{"compound": "Mo(cyclo[CCHCHCHCH])Cp adsorbed on Mo(111)", "method": "optB88-vdW//rev-vdW-DF2", "remark": "the same calculation in rev-vdW-DF2 missed its lab check", "formation energy referenced to solid Mo and gas-phase CH4 and H2 [eV]": 8.06}
{"compound": "fluorine interstitial (F_i) in a-In-Ga-Zn-O with In:Ga:Zn = 5:1:6", "system": "at a site where it rests at charge -1 as a fluoride ion, with F bonded to Zn at 2.20 Å, In at 2.21 Å, In at 2.26 Å, Fermi level at the conduction band minimum, against ½F2", "method": "DD-PBE0", "remark": "a learned potential made the glass; not checked against measurements; one site in one model; includes a lasting rearrangement of the glass", "formation energy in charge state -1 [eV]": -3.19}
{"compound": "SiHI2 on the Si-terminated (110) surface of Mo3Si", "method": "r²SCAN+rVV10//rev-vdW-DF2", "remark": "the same calculation in rev-vdW-DF2 missed its lab check; some starts fell apart, so it may be short-lived", "energy of formation from HI(g), SiH4(g) and H2(g) [eV]": -3.30}
{"compound": "CH3C(CH)C(CH2)(CH3)O(ads) on Ru(0001)", "method": "rev-vdW-DF2", "remark": "this method missed its lab check", "energy of formation from CH4(g), H2O(g) and H2(g) [eV]": 4.25}
{"compound": "adsorbed COH on Al-terminated θ-CuAl2(001)", "method": "rev-vdW-DF2", "remark": "this method missed its lab check", "energy of formation from CH4(g), H2O(g) and H2(g) [eV]": 2.04}
{"compound": "cyclo-CH2CH2CH2CH2CH2CH2CH2CH adsorbed on Rh(211)", "method": "r²SCAN+rVV10//rev-vdW-DF2", "remark": "the same calculation in rev-vdW-DF2 missed its lab check; the slab's lower magnetic state isn't used", "formation energy referenced to gas-phase CH4 and H2 [eV]": 5.34}
{"compound": "Al(N(CH3)2) adsorbed on W(110)", "method": "RPBE//rev-vdW-DF2", "remark": "the same calculation in rev-vdW-DF2 missed its lab check", "formation energy w.r.t. Al(s) + CH4(g) + NH3(g) + H2(g) [eV]": 1.34}
{"compound": "CH3CHCH adsorbed on Al/Ir-terminated IrAl(110)", "method": "RPBE//rev-vdW-DF2", "remark": "the same calculation in rev-vdW-DF2 missed its lab check", "formation energy referenced to gas-phase CH4 and H2 [eV]": 3.11}